Within DFT (r2SCAN), Mg2NiRh5B2 (space group #127) is found to have a plasma energy of 4.18 eV, a vF,rms of 4.75 ×10⁵ m/s, a ρλ of 14.8 ×10⁻¹⁶ Ω m², a ħω_p,min of 2.66 eV, a largest intraband plasma frequency of 6.18 eV and a ρλ along the most favorable axis of 7.19 ×10⁻¹⁶ Ω m². K3Sc3ZrS8 (space group R-3m) was studied in DFT (r2SCAN), where its Bader partial charge averaged over K sites equals 0.82 e, its Bader partial charge averaged over Sc sites equals 1.89 e, its Bader partial charge averaged over Zr sites equals 2.23 e and its Bader partial charge averaged over S sites equals -1.30 e. Within r2SCAN+rVV10, C12H12N4 (space group P21/c) is found to have a calculated lowest direct bandgap of 2.54 eV. Within DFT (r2SCAN), AgRhIrO6 (space group #163) is found to have a NN Ir–O separation of 1.93 angstrom, a NN Rh–O separation of 1.96 angstrom and a NN Ag–O separation of 2.29 angstrom. Within DFT (r2SCAN), Sc2Co3Zn (space group P63/mmc) is found to have an imaginary part of the interband dielectric function at 3 eV of 12 and an imaginary part of the interband dielectric function at 5 eV of 6.9. Within r2SCAN+rVV10, Ba3Ni2Sb4 (space group #12) is found to have a real part of the dielectric function at 633 nm of 4.8 and an ε2 at 633 nm of 8.3. Within r2SCAN+rVV10, RbAgPbCl6 (space group #149) is found to have a NN Pb–Cl separation of 2.55 angstrom, a NN Ag–Cl separation of 2.72 angstrom and a NN Rb–Cl separation of 3.23 angstrom. Mn3FePd12 (space group #123) was studied in DFT (r2SCAN), where its mean Bader basin volume V_Bader of Mn equals 10.8 Å3, its mean Bader basin volume V_Bader of Fe equals 10.7 Å3 and its mean Bader basin volume V_Bader of Pd equals 16.0 Å3. Within DFT (r2SCAN), TaFe3 (space group #160) is found to have a DOS at the Fermi level (SOC included) of 0.74 per eV per atom and an E_coh (SOC) of 5.40 eV per atom. EuCd2Sb2 (space group P-3m1) was studied in r2SCAN+rVV10, where its electric field gradient Vzz at Eu equals 1.68 ×10²¹ V/m², its electric field gradient asymmetry η at the europium nucleus equals 0.00, its Eu quadrupolar coupling constant CQ (absolute value) equals 36.7 MHz, its highest zero-field quadrupole resonance frequency of the Eu nuclei equals 11.0 MHz, its electric field gradient Vzz at Cd equals 0.87 ×10²¹ V/m² and its electric field gradient asymmetry η at the cadmium nucleus equals 0.00. Ca2YRh9 (space group #166) was studied in DFT (r2SCAN), where its heat of formation equals -0.39 eV per atom. Cs2Zn(SO4)2·6H2O (space group P21/c) was studied in DFT (r2SCAN), where its bulk-to-shear modulus ratio equals 2.87, its longitudinal sound velocity vL equals 3.71 km s⁻¹, its shear wave velocity equals 1.81 km s⁻¹, its average elastic wave velocity vm equals 2.03 km s⁻¹, its Debye temp. equals 267 K and its κ_min equals 0.79 W/(m K). PaOBr3 (space group C2/m) was studied in r2SCAN+rVV10, where its electron DOS effective mass equals 29 m_0, its CB effective density of states at room temperature equals 4e+21 per cm³, its energy of the next conduction band above the lowest one equals 0.00 eV, its hole effective mass equals 2.1 m_0, its hole density-of-states effective mass equals 3.4 m_0 and its effective DOS Nv (T = 300 K) equals 1.6e+20 per cm³. Pb2O3 (space group #31) was studied in hybrid DFT (HSE06), where its calculated VBM–CBM gap equals 0.91 eV. Within r2SCAN+rVV10, Li2ThSnBr8 (space group P-1) is found to have a NN Li–Br separation of 2.49 angstrom, a NN Th–Br separation of 2.81 angstrom and a NN Sn–Br separation of 2.92 angstrom. TiPd2Zn3 (space group #99) was studied in DFT (r2SCAN), where its plasma energy equals 3.79 eV, its vF,rms equals 4.37 ×10⁵ m/s, its ρλ equals 16.3 ×10⁻¹⁶ Ω m², its ħω_p,min equals 2.67 eV, its largest intraband plasma frequency equals 4.24 eV and its ρλ along the most favorable axis equals 13.0 ×10⁻¹⁶ Ω m².